DFT results

At the PBEsol level, a 6-atom Ta cluster on clean beta-phase Mo$_{2}$N(001) (lowest flat-lying form) shows a minimum Ta-Ta interatomic distance in the cluster of 2.61 Å, a nearest-neighbour distance to surface N of 1.99 Å, a net atomic charge summed over the cluster, Bader method of 1.80 e, a net Hirshfeld spin moment of the cluster of 0.0 μ_B and an energy to detach the cluster from the support with its shape held frozen (positive if bound) of 23.24 eV.
At the r²SCAN+rVV10 level, Ta_2 cluster on monolayer WSe$_{2}$ (lowest flat-lying form) (remark: the flat form isn't level) shows a minimum Ta-Ta interatomic distance in the cluster of 2.32 Å, a nearest-neighbour distance to surface Se of 2.48 Å, a net atomic charge summed over the cluster, Bader method of 0.85 e, a net Hirshfeld spin moment of the cluster of 0.3 μ_B and an energy to detach the cluster from the support with its shape held frozen (positive if bound) of 2.56 eV.
At the r²SCAN+rVV10 level, a 6-atom tantalum nucleus on the clean α-Al$_{2}$O$_{3}$(0001) surface (lowest flat-lying form) (remark: the flat form isn't level) shows a minimum Ta-Ta interatomic distance in the cluster of 2.65 Å, a nearest-neighbour distance to surface O of 2.16 Å, a net atomic charge summed over the cluster, Bader method of 0.98 e, a net Hirshfeld spin moment of the cluster of 3.0 μ_B and an energy to detach the cluster from the support with its shape held frozen (positive if bound) of 13.88 eV.
According to r²SCAN+rVV10, a supported Ta3 cluster on the bare (10$\bar{1}$0) facet of ZnO in the wurtzite (B4) structure (lowest form found, including any reaction with the surface) (remark: may include a change of the surface itself; it reacts with the surface, and a lower structure may well be missing) has a minimum Ta-Ta interatomic distance in the cluster of 3.21 Å, a nearest-neighbour distance to surface O of 1.79 Å, a net atomic charge summed over the cluster, Bader method of 7.19 e, a net Hirshfeld spin moment of the cluster of 0.0 μ_B and an energy to detach the cluster from the support with its shape held frozen (positive if bound) of 22.53 eV.
According to r²SCAN+rVV10, a 4-atom Ta cluster on Cu(100) (lowest heaped or upright form) has a minimum Ta-Ta interatomic distance in the cluster of 2.58 Å, a nearest-neighbour distance to surface Cu of 2.49 Å, a net atomic charge summed over the cluster, Bader method of 1.46 e, a net Hirshfeld spin moment of the cluster of 0.4 μ_B and an energy to detach the cluster from the support with its shape held frozen (positive if bound) of 9.00 eV.
According to r²SCAN+rVV10, Ta2 cluster adsorbed on clean GaN(10$\bar{1}$0) (lowest heaped or upright form) has a minimum Ta-Ta interatomic distance in the cluster of 2.53 Å, a nearest-neighbour distance to surface N of 1.91 Å, a net atomic charge summed over the cluster, Bader method of 1.22 e, a net Hirshfeld spin moment of the cluster of 3.1 μ_B and an energy to detach the cluster from the support with its shape held frozen (positive if bound) of 5.45 eV.
At the r²SCAN+rVV10 level, a 6-atom Ta cluster on TiN(111), with a full layer of O in the places of the next N (lowest flat-lying form) (remark: an idealized termination) shows a minimum Ta-Ta interatomic distance in the cluster of 2.46 Å, a nearest-neighbour distance to surface O of 1.96 Å, a net atomic charge summed over the cluster, Bader method of 3.17 e, a net Hirshfeld spin moment of the cluster of 0.5 μ_B and an energy to detach the cluster from the support with its shape held frozen (positive if bound) of 12.32 eV.